First-principles data

r2SCAN+rVV10 run on RbF2 in C2/m finished: formation energy per atom = -2.03 eV atom⁻¹
r2SCAN+D4 run on (PCl4)(TeCl5) in P4/n finished: formation energy per atom = -0.81 eV atom⁻¹
r2SCAN run on SmHg2 in P6/mmm finished: formation energy per atom = -0.54 eV atom⁻¹
r2SCAN run on WTeO5 in Pmm2 finished: formation energy per atom = -1.68 eV atom⁻¹
r2SCAN run on LuZnSiAs in P4/nmm finished: formation energy per atom = -0.54 eV atom⁻¹
r2SCAN+rVV10 run on K2PdH4F8 in P-1 finished: formation energy per atom = -2.03 eV atom⁻¹
r2SCAN run on NaScF4 in I41/a finished: formation energy per atom = -3.82 eV atom⁻¹
r2SCAN run on Li2Ba2MoO6 in R-3m finished: formation energy per atom = -2.58 eV atom⁻¹
r2SCAN+rVV10 run on BaSrSb in I4/mmm finished: formation energy per atom = -1.12 eV atom⁻¹
r2SCAN run on Na2CaZrF8 in I-4 finished: formation energy per atom = -3.77 eV atom⁻¹
r2SCAN+rVV10 run on CaBe2Sb2 in P-3m1 finished: formation energy per atom = -0.40 eV atom⁻¹
r2SCAN run on SrLa2Ta2N6 in I4/mmm finished: formation energy per atom = -1.53 eV atom⁻¹